Calculated properties

FeGe<sub>3</sub>Ir<sub>4</sub>La<sub>2</sub> (space group P-4m2, No. 115), neutral Ge<sub>Ir</sub> defect (site 2 of 3), 30-atom simulation cell, with respect to the elemental phases
functional: r2SCAN meta-GGA
remark: not the ground state
energy of formation: 1.76 eV

Hf<sub>3</sub>S<sub>4</sub>Se<sub>4</sub>Zr (space group P2/m, No. 10), neutral V<sub>Se</sub> defect (next to 1 Hf and 2 Zr), 24-atom host supercell
functional: TM
remark: doubtful: the moment doesn't fit the electron count, so bands are partly filled on this k-mesh
total spin magnetic moment of the cell: 1.692 μB
maximum atom-resolved spin moment: 0.262 μB

Mg<sub>2</sub>S<sub>3</sub>TeZn<sub>2</sub> (space group Cm, No. 8), (010) facet, 4.0-Å-thick slab
functional: HSE06 hybrid DFT
calculated bandgap: 4.04 eV

Ni<sub>2</sub>PdZr<sub>2</sub>, (100) thin film, ~10 Å thick, indexed on the ordered crystal's axes, outermost Ni replaced by Cu
functional: DFT (PBEsol)
average nearest-neighbour interatomic distance: 2.531 angstrom
thickness d from the bottommost to the topmost atom: 8.822 angstrom
distance from a substituted site to the nearest host atom in the film: 2.495 angstrom

Ag<sub>4</sub>BaPd<sub>2</sub> (space group I4/mmm, No. 139), neutral V<sub>Ba</sub> defect, 28-atom simulation cell, with respect to the elemental phases
functional: DFT (PBEsol)
energy of formation: 2.59 eV

MgIn<sub>2</sub>Se<sub>4</sub> (magnesium indium selenide) (space group I-42m, No. 121), (101) facet, 5.2-Å-thick slab
functional: HSE12
electron affinity χ: 4.48 eV

MnMoNbTa (space group F-43m, No. 216), (110) facet, 6.6-Å-thick slab
functional: r2SCAN meta-GGA
surface formation energy: 2.52 J/m2

PtRh<sub>2</sub>Ru (space group I-4m2, No. 119), (100) facet, 9.5-Å-thick slab
functional: DFT (PBEsol)
calculated bandgap: 0.00 eV